{"compound": "the reaction Ru(EtCp)2(g) + 2 CH3OH(g) + 15 O2(g) → Ru(s) + 16 CO2(g) + 13 H2(g)", "method": "ωB97M(2) with measured sublimation enthalpies", "remark": "the same calculation in ωB97M-V missed its lab check", "298 K reaction enthalpy [eV]": -60.52}
{"compound": "the reaction Mo(N(CH3)2)4(g) + 8 O2(g) → Mo(s) + 8 CO2(g) + 12 H2(g) + 2 N2(g)", "method": "ωB97M-V with measured sublimation enthalpies", "remark": "this method missed its lab check", "298 K reaction enthalpy [eV]": -32.72}